DFT results

* near-interfacial V_O defect with one N atom added, a-SiO2 on a-InGaZnO4, a-InGaZnO4 side of interface 1, d = 3.3 Å: hybrid DFT (HSE06) (remark: one site in one model; this method missed its lab check) Fermi-contact term A_iso for N-14, atom of highest spin density, q = 0 27.9 MHz